Calculated properties

GW (G0W0@HSE06) gives rhombohedral Al6 Mo1 O12 (No. 148) a computed Eg^dir of 4.696 eV. PBEsol gives Fe4MnPd2Ni (P4/mmm) a computed Eg of 0.00 eV. r2SCAN predicts that trigonal Cu1 Ga3 Sc2 (No. 156) has a bulk modulus B of 94 GPa. r2SCAN predicts that rhombohedral In2 Pd3 Sn3 (No. 166) (pressure: 5 GPa) has a D(E) averaged from about 0.2 eV below to about 0.2 eV above EF of 0.329 states/eV per atom. rSCAN predicts that TiCo2IrSi5 (P3m1) (+0.5% biaxial strain in the (0001) plane) has a D(E) averaged from about 0.2 eV below to about 0.2 eV above EF of 0.487 states/eV per atom. r2SCAN gives tetragonal La1 Ru1 Si2 V1 (No. 119) a bulk modulus B of 113 GPa. HSE12 gives rhombohedral Hg1 Pb3 Sn1 Te5 (No. 160) a computed Eg of 0.52 eV. PBEsol predicts that tetragonal Ag3 Ga2 Sc1 Se6 (No. 82) has a computed Eg of 0.95 eV. r2SCAN+rVV10 gives monoclinic K2 O6 Ti1 Zr1 (No. 8) (ε = +1.6% along [100], all other strain components zero) a computed Eg of 2.59 eV. r2SCAN+D3(BJ) predicts that triclinic CH3N3O2Se (No. 2) (pressure: 8 GPa) has a longest O–neighbour distance in the first coordination sphere of 1.606 Å and a volume change of -20.89 %. PBEsol+DMFT gives orthorhombic Cr1 K2 Se2 (No. 72) (remark: not the ground state) a largest long-lived d-shell local moment in the paramagnetic state of 3.947 Bohr magnetons and an instantaneous d-shell moment (maximum over sites) of 4.072 Bohr magnetons. HSE06 gives FeSi-type ZrSb a bulk modulus B of 116 GPa. PBEsol predicts that CoPt7 (Fm-3m) has a polycrystalline shear wave velocity of 2.107 km s⁻¹ and an elastic Debye temperature θD of 288.9 K. r2SCAN gives tetragonal Ag2 Hg5 V1 (No. 139) a net magnetic moment μ of 0.41 Bohr magnetons per atom. HSE06+BSE gives Ba2UP2O10 (C2/m) (+2.25% biaxial strain in the (100) plane) (remark: doubtful) a binding energy of the lowest Q = 0 exciton of 2.700 eV and a lowest optically allowed excitonic transition energy of 3.451 eV. HSE12s predicts that cubic Br6 Ir1 Na2 (No. 225) has a D(E) averaged from about 0.2 eV below to about 0.2 eV above EF of 0.845 states/eV per atom.